Simulation summary

* clean Ir(111), surface Ir atom (bonded to 9 Ir, and to N and Ti of the adsorbate; 0.2 Å above the adsorbate-free surface's top heavy atom) beside the adsorbed product of the step Ti(NMe2)3* → Ti(NMe2)2* + NMe2* (earlier: Ti(NMe2)4 dissociates at its bond to NMe2), coverage 0.98 per nm²: RPBE ΔSCF on r2SCAN+rVV10 geometries (remark: its lab check passed, but had no case like this; the product may have lower forms) Ir 4f7/2 BE (vs. E_F, one-point calibration to experiment) 60.72 eV, ΔBE(Ir 4f7/2) vs. the substrate peak -0.09 eV